CdH10C8O12 (space group P-1); hybrid DFT (HSE06); calculated energy gap: 4.10 eV